Calculated properties

Q: What does r2SCAN+rVV10 give for the reaction O-[C4H12NSi]* + Ru(EtCp)2 → O-Ru(EtCp)* + [C4H12NSi]EtCp (Ru(EtCp)2 = bis(ethylcyclopentadienyl)ruthenium) at a full inhibitor layer of bis(dimethylamino)dimethylsilane (bound by SiMe2(NMe2)2 + H* → SiC4H12N* + C2H7N; 1.4 per nm²) on Cu2O(100) with 5.6 bridging OH per 100 Å² (model for the native oxide on copper) (1.43 nm² supercell) (remark: not checked against measurements; from a constrained structure, not a true saddle)?
A: The ΔE‡ relative to the separated reactants is 3.63 eV and the activation barrier from the adsorbed state is 4.50 eV.